Computed values

HfSSe (C2/m, monoclinic) was studied in PET-OMat-S+D3(BJ) (machine-learned potential), where its V/N equals 23.0 Å³ per atom.
Within WC, Cs2LiNF6 (Fm-3m, cubic) (at 9 GPa) (remark: doubtful) is found to have a m_h* (harmonic average over directions) of 1.596 m_0.
Within SOGGA, Ca2Rh3Zn (R-3m) (+1% uniaxial strain along [0001]) is found to have a near-Fermi-level density of states (DOS, window half-width ≈ 0.2 eV) of 0.943 states/eV per atom, an E_strained − E_unstrained of 0.894 meV/atom and a stress along the uniaxial loading direction (positive for tension) of 1.639 GPa.
Within r2SCAN+D3(BJ), HfTiV2Se2Te6 (P1, triclinic) is found to have a near-Fermi-level density of states (DOS, window half-width ≈ 0.4 eV) of 0.484 states/eV per atom, a spin polarization near the Fermi level of 53.38 % and a highest spin moment of any atom of 1.740 μ_B.